Ba2AgSi3 (space group Fddd), +2.4% uniaxial strain along [001]
functional: PBE
strain energy E_s: 3.445 meV atom⁻¹
uniaxial stress (tension positive): 1.728 GPa

Si2Bi2O (space group #139), pressure: 2 GPa
functional: PBE
DOS near E_F (about ±0.2 eV): 0.358 states/eV per atom

AgNiSn (space group #139)
functional: PBEsol
ρ: 9.603 g cm⁻³
average nearest-neighbour interatomic distance: 2.596 Å
lattice parameter along the a axis: 3.785 Å
c: 13.77 Å
⟨d⟩ from the Ni site to its 9 NNs: 2.690 Å

PdNi (space group #74)
functional: PBEsol
net magnetization: 0.55 Bohr magnetons per atom

hexagonal Na3Sb (space group #194)
functional: PBEsol
remark: without LO-TO splitting
highest phonon wavenumber at q = 0 (without LO–TO splitting): 200 cm^-1

FeCoO2 (space group #10), -2.25% (100) biaxial strain, out-of-plane dimension fixed
functional: PBEsol
average nearest-neighbour interatomic distance: 2.044 Å
minimum first-shell distance around Co: 2.044 Å
longest Co–neighbour distance in the first coordination sphere: 2.071 Å

Zn4GeSiO8 (space group #156)
functional: SevenNet-l3i5 (machine-learned potential)
lowest zone-center optical phonon frequency (negative if imaginary): -31.46 cm^-1

WSeTe, ultrathin sheet
functional: PBE
E_form: -0.29 eV/atom